Computed values

Crystal  Case  Functional  Remark  Lattice thermal conductivity at 200 K [W/(m K)]  Lattice thermal conductivity at 400 K [W/(m K)]  Lattice thermal conductivity at 600 K [W/(m K)]
diamond cubic Si  substitutional Br impurity, charge state +2, 1 unpaired electron, free-carrier scattering neglected, defect concentration 1 × 10²⁰ cm⁻³  HSE06 (partly with r²SCAN force constants) + T-matrix and Boltzmann transport  the same calculation in r2SCAN missed its lab check on dopants that give free carriers; leaves out scattering by the defect's spin or reorientation; from a small supercell, whose images affect the defect strongly; rough, as an atom is too loosely held to be harmonic  78.6  48.0  35.6